DFT results

When a Ga dangling bond (backed by three N) with the Ga replaced by Zn, near the interface of SiO2 on the polar faces of GaN (0.7 Å from the SiO2/Ga-face GaN(0001) interface (interface 1), on the GaN side) is calculated with r²SCAN (remark: one site in one model; not checked against measurements), the passivation reaction energy (negative if exothermic) exchanging atoms with hcp Zn and α-Ga (Fermi level at mid-gap of GaN) is 0.52 eV.